DFT results

Crystal, Symmetry, System, Theory, Remark, Energy relative to the P-3m1 order with 29% unlike pairs [meV/atom]
Ge2Sc2Te5, P-3m1, P-3m1 order with 0% unlike pairs, optB88-vdW, doubtful: it includes the strain energy of another functional's geometry, 80.23
Ge2 Te5 V2, #164, P-3m1 order with 43% unlike pairs, r2SCAN+rVV10, doubtful: it includes the strain energy of another functional's geometry, -25.60